Calculated properties

one Ni atom on free-standing monolayer 1H-MoS2 with O in place of both S atoms of one column
functional: r2SCAN+rVV10
remark: this method missed its lab check
transition-state energy for penetration relative to the free atom: 0.74 eV
energy at the through-sheet saddle point with respect to bulk nickel: 5.59 eV
transition-state energy for passing through the sheet, relative to an adatom on the pristine sheet: 4.02 eV